| formula | symmetry | case | theory | volume [Å³/atom] |
|---|---|---|---|---|
| VPd2Au | P4/mmm, no. 123 | +1.5% strain applied along the [100] axis | rev-vdW-DF2 | 15 |